Simulation summary

According to PET-OMat-S+D3(BJ) (machine-learned potential), ordered AgAlTe0.5Se1.5 (space group Fmm2) has a polycrystalline transverse sound velocity of 1.736 km/s and a θD^el of 197.8 K. At the r²SCAN level, a (100) surface slab of VRhAs (thickness ≈ 12 Å, P substituted for the outermost As) shows a mean density of states in a window of roughly ±0.2 eV centred on EF of 0.687 states/eV per atom, a spin polarisation of the electronic states near the Fermi level of 26.19 % and a largest on-site spin moment of 1.893 μB. At the r²SCAN level, a substitutional Bi impurity at the Mg site in BaMgH4 (space group Cmcm) (1/8 substitution) shows a lattice constant a of 4.315 Å, a unit cell dimension b of 13.65 Å, a lattice constant c of 5.763 Å, an average distance from the dopant site to its 6 nearest neighbors of 2.293 Å and a volumetric strain based on volume per atom of 4.767 %. According to HSE, a neutral Ge vacancy (site 2 of 3) in ScGe3 (space group Cmcm) (32-atom cell, Ge-rich) (remark: doubtful: it includes the strain energy of another functional's geometry) has an energy of formation of 1.41 eV. At the HSE level, a neutral Zn vacancy defect (next to 4 Te) in ordered Mg0.25Zn0.75Se0.25Te0.75 (space group Cm) (32-atom supercell) shows a theoretical maximum bandgap in the neighbourhood of the Fermi energy of 1.717 eV and a theoretical gap between the highest occupied and lowest unoccupied levels of 0.000 eV. According to GGA-PBEsol, the (010) SrZrPdTe3 surface (space group P21/m) (8.2 Å thin film) has a γ_surf of 0.67 J m⁻². At the SevenNet-l3i5 (machine-learned potential) level, ordered CdSnSe0.25S1.25Te0.5 (space group I4mm) shows an average volume per atom of 25.9 Å³ per atom. At the HSE level, a substitutional Cu impurity at the Mn site in MnAlF5 (space group Cmcm) (1/6 substitution) shows a theoretical maximum bandgap in the neighbourhood of the Fermi energy of 3.054 eV, a theoretical gap between the highest occupied and lowest unoccupied levels of 2.575 eV, a total spin moment per cell of 26 μB and a largest on-site spin moment of 4.396 μB. At the DD-r²SCANH level, a neutral K vacancy (13-fold site) in K5AgO2Cl2 (space group Cmmm) (30-atom cell) shows a theoretical maximum bandgap in the neighbourhood of the Fermi energy of 2.421 eV, a total spin moment per cell of 1 μB and a largest on-site spin moment of 0.687 μB. At the HSE12 level, the (100) surface of BaAgBiS3 (space group P21/m) (8.2 Å film) (remark: doubtful: it includes the strain energy of another functional's geometry) shows a γ_surf of 0.42 J m⁻². At the HISS level, a two-dimensional structure of neptunium triiodide (space group Cmcm) (1L nanosheet) shows a largest on-site spin moment of 3.886 μB. According to r²SCAN+SOC, the (10-10) surface of BaPd2Ga (space group P63/mmc) (3.8 Å film) has a workfunction of 2.65 eV. At the DFT-LDA level, rock-salt CaO (space group Fm-3m) shows a theoretical maximum bandgap in the neighbourhood of the Fermi energy of 3.458 eV and a theoretical gap between the highest occupied and lowest unoccupied levels of 3.458 eV. Experiment gives CaO (Fm-3m) a band gap of 6.9 eV (direct, optical). According to GGA-PBEsol, Ag2BaFeV2O8 (space group P-3m1) has a formation enthalpy of -1.87 eV per atom. At the r²SCAN+SOC level, a substitutional Al impurity at the C site (site 1 of 3) in Cu2C3S3 (space group P-1) (1/12 substitution) shows a mean density of states in a window of roughly ±0.4 eV centred on EF of 0.235 states/eV per atom. At the N12 level, the (010) CsCuAs surface (space group C2/m) (4.1 Å thin film) (remark: doubtful: it includes the strain energy of another functional's geometry) shows a γ_surf of 0.48 J m⁻². According to MS0, the (100) LaAgO surface (space group P4/nmm) (12.0 Å thin film) (remark: doubtful) has a workfunction of 2.14 eV. At the GW (G0W0@HSE06) level, a substitutional P impurity at the N site in BaLaNO (space group Pmc21) (25% P doping) shows a theoretical maximum bandgap in the neighbourhood of the Fermi energy of 2.100 eV and a theoretical gap between the highest occupied and lowest unoccupied levels of 2.100 eV. According to GGA-PBEsol, nickel metavanadate (space group Amm2) has a lowest ω_opt(Γ) (< 0 if imaginary) of -85.20 cm^-1. At the r²SCAN level, a substitutional In impurity at the Sr site (5-fold site) in Sr3Sn2O7 (space group Cmcm) (1/6 substitution) shows a lattice constant a of 20.51 Å, a unit cell dimension b of 5.792 Å, a lattice constant c of 5.718 Å, an average distance from the dopant site to its 5 nearest neighbors of 2.470 Å and a volumetric strain based on volume per atom of -0.291 %. At the HSE level, a (001) surface slab of Ti3In (thickness ≈ 10 Å, indexed as {10-10} in the underlying hexagonal cell) shows a workfunction of 4.15 eV. At the BEEF-vdW level, a neutral Nb-on-Al antisite (site 6 of 6) in TaNb3Al12 (space group P2/m) (32-atom cell, from the pure elements) (remark: doubtful: it includes the strain energy of another functional's geometry) shows an energy of formation of 1.32 eV. At the GGA-PBEsol level, MnTe2 (space group Pa-3) shows a magnetic moment of 0.36 Bohr magnetons per atom. At the HSE level, the (11-20) BaSrNCl surface (space group R3m) (3.9 Å thin film) shows an IP of 2.94 eV.